| Formula | Symmetry | Case | measured | Method | Remark | Result |
|---|---|---|---|---|---|---|
| free-standing (100) slab of polar orthorhombic (Pca21) HfO₂ with 6 cation layers | - | polar axis ∥ c, biaxial strain ε = +3%, uncapped | - | HSE06 on r2SCAN+rVV10 geometries | not checked against measurements; it may have no barrier to the lower form; only metastable | surface energy (mean of both faces, relative to the equally strained crystal) 1.33 J m⁻²; total energy referenced to the zero-strain bulk monoclinic phase (space group P21/c) 527.1 meV per cation; absolute difference in E_vac between the top and bottom surfaces 0.00 eV |
| free-standing (101) slab of polar orthorhombic (Pca21) ZrO₂ with 4 cation layers | - | c-axis polarization, per 37 Å² cell: 1 extra OH⁻ on the positive side, 1 extra H⁺ on the negative side | - | one-shot HSE06 on r2SCAN+rVV10 orbitals and geometries | not checked against measurements | surface energy (mean of both faces, relative to the crystal and free H2O at 0 K) 1.13 J m⁻²; energy measured from the monoclinic (P21/c) bulk and a reservoir of free H₂O at 0 K 714.6 meV per cation; polymorph energy of the bulk from which the slab was cut, measured from the monoclinic (P21/c) bulk 62.4 meV per cation; total-energy change per pair of compensating surface charges, relative to the bare film, with H₂O consumed (negative if favored) -2.283 eV |
| free-standing (111) slab of polar orthorhombic (Pca21) Hf₀.₅Zr₀.₅O₂ with 5 cation layers | - | polar c axis, alternating Hf/Zr planes, (1×2) surface cell, 1 O²⁻ added to the positive face and as many removed from the negative face per 91 Å² | - | LDA on r2SCAN+rVV10 geometries | not checked against measurements | surface energy (mean of both faces) 1.53 J m⁻²; excess energy over the monoclinic bulk crystal (space group P21/c) 477.6 meV per cation; polymorph energy of the bulk from which the slab was cut, measured from the monoclinic (P21/c) bulk 43.3 meV per cation; energy change ΔE on adding charges to the faces of the bare film, per pair (negative if exothermic) -0.649 eV; vacuum-level shift on going from the negatively to the positively polarised face 0.22 eV |
| cubic Ir | Fm-3m, #225 | (112) face, miscut from (111), without reconstruction | - | r2SCAN+rVV10 on rescaled PBEsol geometries | not checked against measurements | surface energy 3.37 J m⁻² |
| a free-standing (10-10) film of 6 cation layers cut from wurtzite (P63mc) GaN | - | in-plane lattice relaxed, with areas as cut, bare | - | one-shot HSE06 on r2SCAN+rVV10 orbitals and geometries | not checked against measurements | surface energy (mean of both faces) 1.79 J m⁻²; E − E_bulk(wurtzite, P63mc) 307.0 meV per cation |
| orthorhombic HfSi | Pnma, #62 | (111) face, outer planes as cut: Si/Hf/Si/Si at depths of 0.0/0.1/0.8/1.2 Å, axes: 6.9 × 3.8 × 5.2 Å | - | rev-vdW-DF2 | not checked against measurements | surface energy (at mid-range chemical potentials) 2.37 J m⁻²; surface energy (Si-poor limit) 2.50 J m⁻²; surface energy (Si-rich limit) 2.24 J m⁻² |
| free-standing α-Al₂O₃(0001) slab (corundum, R-3c) with 8 cation layers | - | hkl in the 4.8 × 4.8 × 13.0 Å cell setting, 1 NH₃/20 Å² adsorbed on each face | - | PBEsol on r2SCAN+rVV10 geometries | not checked against measurements | surface energy (mean of both faces, relative to the crystal and free NH3 at 0 K) 0.85 J m⁻²; total energy referenced to the bulk alpha phase (corundum structure, R-3c) and isolated NH₃ molecules (T = 0 K) 129.9 meV per cation; average adsorption energy E_ads per NH₃ molecule, referenced to the clean slab (negative if favourable) -1.220 eV |
| free-standing rutile (P42/mnm) TiO₂(001) slab with 12 cation layers | - | bare surfaces | - | PBEsol on r2SCAN+rVV10 geometries | not checked against measurements | surface energy (mean of both faces) 1.33 J m⁻²; absolute difference in E_vac between the top and bottom surfaces 0.02 eV |
| free-standing rutile (P42/mnm) GeO₂(110) slab with 4 cation layers | - | 2×1 supercell, 5 H₂O adsorbed on each surface per 36 Å² cell | - | r2SCAN+rVV10 | this method missed its lab check | surface energy (mean of both faces, relative to the crystal and free H2O at 0 K) -0.98 J m⁻²; average adsorption energy E_ads per H₂O molecule, referenced to the clean slab (negative if favourable) -1.075 eV |
| orthorhombic ScSi | Cmcm, #63 | (010) face, outer planes as cut: Si/Si/Sc/Sc at depths of 0.0/1.6/2.2/4.4 Å, axes: 4.0 × 9.9 × 3.7 Å | - | rev-vdW-DF2 | not checked against measurements | surface energy (at mid-range chemical potentials) 2.57 J m⁻²; surface energy (Si-poor limit) 3.18 J m⁻²; surface energy (Si-rich limit) 1.96 J m⁻² |
| cubic NiSi₂ | Fm-3m, #225 | (331) face, outer planes as cut: Si/Ni/Si/Si at depths of 0.0/0.3/0.6/1.2 Å | - | r2SCAN+rVV10//rev-vdW-DF2 | not checked against measurements | surface energy 1.52 J m⁻² |
| free-standing rs-MgO(110) (bulk space group Fm-3m, thickness of 10 cation layers) | - | clean film held at -2% biaxial lattice strain | - | r2SCAN+rVV10 | not checked against measurements | surface energy (mean of both faces, relative to the equally strained crystal) 2.76 J m⁻²; energy relative to the bulk rock salt (Fm-3m) phase without strain 430 meV per cation; energy of the equally strained crystal that it was cut from relative to the bulk rock salt (Fm-3m) phase without strain 19.9 meV per cation; absolute difference in E_vac between the top and bottom surfaces 0.00 eV |
| orthorhombic RhSi | Pnma, #62 | (101) face, outer planes as cut: Si/Si/Si/Rh2 at depths of 0.0/1.1/1.6/1.8 Å, axes: 5.6 × 3.1 × 6.4 Å | - | rev-vdW-DF2 | not checked against measurements | surface energy (at mid-range chemical potentials) 2.32 J m⁻²; surface energy (Si-poor limit) 2.63 J m⁻²; surface energy (Si-rich limit) 2.02 J m⁻² |
| free-standing (01-11) film of 6 cation layers cut from hexagonal (P-3m1) La2O3 | - | indices in the a, b, c = 3.9, 3.9, 6.1 Å setting, adsorbate-free | - | PBEsol on r2SCAN+rVV10 geometries | not checked against measurements | surface energy (mean of both faces) 0.72 J m⁻²; energy relative to the bulk hexagonal (P-3m1) phase 205.0 meV per cation; absolute difference in E_vac between the top and bottom surfaces 0.00 eV |
| a free-standing (100) film of 6 cation layers cut from β (C2/m) Ga2O3 | - | indexed on a 12.2 × 3.0 × 5.8 Å cell, bare | - | LDA on r2SCAN+rVV10 geometries | not checked against measurements | surface energy (mean of both faces) 0.77 J m⁻²; energy relative to the bulk β (C2/m) phase 142.4 meV per cation; absolute difference in E_vac between the top and bottom surfaces 0.00 eV |
| cubic Ta | Im-3m, #229 | (310) face, miscut from (110), without reconstruction | Ta (bcc, Im-3m): mean surface energy = 2.9 J/m² (value for 0 K) | RPBE on rescaled PBEsol geometries | not checked against measurements | surface energy 2.37 J m⁻² |
| cubic Rh | Fm-3m, #225 | (553) face, miscut from (111), without reconstruction | - | r2SCAN+rVV10 on rescaled PBEsol geometries | not checked against measurements; run without spin, though a magnetic state lies lower | surface energy 2.85 J m⁻² |
| CoSi₂ | - | (553) face, unreconstructed fluorite lattice, miscut from (111), terraces capped by a whole Si-Co-Si triple layer, third most favourable edge in PBEsol with chemical potentials halfway between their limits, 4-coordinate Co as the most undercoordinated atom, 1 Si atom missing per repeat compared with the bulk and terraces | - | RPBE on rescaled PBEsol geometries | not checked against measurements | surface energy (chemical potentials midway between the pure elements' limits) 1.65 J m⁻² |
| cubic TiN | Fm-3m, #225 | (3 -1 1) free surface, unreconstructed, vicinal to (100), most stable step-edge termination (PBEsol, mid-range chemical potentials), lowest-coordinated atom 3-fold N, excess of 0.5 N atoms per period relative to bulk plus terraces | - | r2SCAN+rVV10 on rescaled PBEsol geometries | not checked against measurements | surface energy (chemical potentials midway between the pure elements' limits) 2.66 J m⁻² |